{"compound": "trigonal ordered InP0.625As0.375", "space_group": "P3m1, #156", "system": "neutral In vacancy (site 3 of 8), 48-atom cell, from the pure elements", "method": "r2SCAN+D3(BJ)", "remark": "doubtful: it includes the strain energy of another functional's geometry", "ΔEf [eV]": 4.05}
{"compound": "cubic ZrAu2Al (110) surface", "space_group": "Fm-3m, #225", "system": "9.3 Å film", "method": "WC", "remark": "doubtful: it includes the strain energy of another functional's geometry", "surface energy [J m-2]": 1.54}
{"compound": "trigonal FePb2C6N6", "space_group": "P-3, #147", "system": "free-standing 2D crystal, 1 layer", "method": "HISS", "ionization potential [eV]": 6.05}
{"compound": "monoclinic IrNiSe4", "space_group": "C2/m, #12", "system": "neutral Se vacancy (next to 2 Ir and 1 Ni), 36-atom cell", "method": "N12", "DOS within ~0.4 eV of EF [states/eV per atom]": 0.484}
{"compound": "hexagonal NbIr3 (0001) surface", "space_group": "P63/mmc, #194", "system": "8.9 Å film", "method": "r2SCAN", "surface energy [J m-2]": 2.79}
{"compound": "orthorhombic SrAu2SnSe4 (010) surface", "space_group": "I222, #23", "system": "19.7 Å film", "method": "HSE06", "calculated VBM–CBM gap [eV]": 1.78}
{"compound": "tetragonal ZnCN2 (110) surface", "space_group": "I-42d, #122", "system": "15.5 Å film", "method": "PBEsol", "ionization potential [eV]": 6.14}
{"compound": "monoclinic VTe3", "space_group": "P21/m, #11", "system": "free-standing 2D crystal, 2 layers", "method": "optPBE-vdW", "calculated VBM–CBM gap [eV]": 0.00}
{"compound": "triclinic W2MoS6", "space_group": "P1, #1", "system": "Cl on the S site (site 5 of 6), 1 in 24", "method": "PBEsol+DMFT", "largest long-lived d-shell local moment in the paramagnetic state [μB]": 0.371, "max. instantaneous d moment [μB]": 1.770}
{"compound": "rhombohedral Mg2Pb3S3Se2 (11-20) surface", "space_group": "R3m, #160", "system": "4.0 Å film", "method": "MS2", "E_vac − E_CBM [eV]": 2.86}
{"compound": "monoclinic InGaSe3", "space_group": "Cc, #9", "method": "r2SCAN+D3(BJ)-ATM", "electron effective mass [m0]": 0.16}
{"compound": "Hf2TaC2N", "space_group": "P3m1", "system": "neutral N-on-C antisite (next to 3 Hf and 3 Ta), 54-atom cell, from the pure elements", "method": "HSE06", "remark": "doubtful: it includes the strain energy of another functional's geometry", "ΔEf [eV]": -0.96}